Task: estimate the PBEsol result for BiGe2SbSe3Te2 [Cm, monoclinic].
Answer: mean distance from Te to its 4 nearest neighbours 2.964 Å and mean distance from Se to its 4 nearest neighbours 2.831 Å

Task: estimate the PBEsol result for Ag4Ge2Mg2STe7 [P1, triclinic].
Answer: mean distance from Te to its 4 nearest neighbours 2.726 Å

Task: estimate the PBEsol result for Be2Zn4Te3Se3 [Cm].
Answer: mean distance from Te to its 4 nearest neighbours 2.523 Å

Task: estimate the PBE result for Hg2SSe2Te2Zn3 [Cm, monoclinic].
Answer: mean distance from Te to its 4 nearest neighbours 2.732 Å